Calculated properties

Compound & Case & Method & Remark & Net Nb growth per cycle (200 °C) [atoms/nm²] & Net Si growth per cycle (200 °C) [atoms/nm²] \\
\hline
thermal AB-cycle ALD of NbSi₂ (A = NbBr₅, B = SiH₃N(CH₃)₂) on Si-terminated NbSi₂(101̄2) & doses: 10 Pa for 2 s then 100 Pa for 10 s, with 5 s purges & a mean-field microkinetic model on r2SCAN+rVV10//rev-vdW-DF2 (worse than guessing on published processes) & this model missed its lab check; some by-products' volatility is assumed; saturation is unsure, as dense layers rebuild the surface; etching, with solid NbN favoured; that may be false, as this functional puts deposition too far uphill; not yet steady & -0.19 & -0.38 \\